First-principles data

Within DFT (r2SCAN), V2AlC MAX phase (uniaxial ε_[11-20] = +2.4%, ε_⊥ = 0) is found to have an electronic DOS in a window of about ±0.2 eV centered on the Fermi energy of 0.565 states/eV per atom, a strain energy E_s of 6.958 meV per atom and a uniaxial stress (tension positive) of 7.695 GPa.

Within PBEsol+U, Pb2SnTiO6 (Fm-3m) is found to have an electron effective mass m* of 0.30 mₑ.